{"formula": "amorphous-phase In₂O₃", "case": "O atom (bonded to 4 In at 2.11 to 2.23 Å), pristine, quenched model 4", "xc": "LAK on r²SCAN geometries", "remark": "such values missed their lab check; a learned potential made the glass", "¹⁷O quadrupole coupling constant (C_Q) [MHz]": 1.63}
{"formula": "a-In-Ga-O (In:Ga = 1:5) containing an H_i defect", "case": "average over sites", "xc": "HSE06 (relaxed in HSE06)", "remark": "a learned potential made the glass; not checked against measurements; the RPA puts such levels lower in energy; some of its traps are shallow in r2SCAN, and may ionise in a larger cell", "E_CBM - E(+1/-1) [eV]": -0.32, "(+1/-1) charge transition level below the conduction band minimum, after any downhill hop in each charge state [eV]": -0.35}